{"compound": "amorphous InGaZnO4", "system": "O atom (neighbours Ga at 1.87 Å (which has 4 O), Zn at 1.90 Å (4 O), In at 2.10 Å (5 O)), defect-free, quenched sample 2, 1 eV broadening, energy scale calibrated to ZnO's measured peak", "method": "r²SCAN with a full core hole", "remark": "not checked against measurements; a learned potential made the glass", "O K-edge absorption cross section at the 1st of 3 peaks [Mb]": 0.75, "σ_abs at O K-edge peak 2 of 3 [Mb]": 0.83, "absolute height of the 3rd of 3 oxygen K-edge absorption peaks [Mb]": 1.07}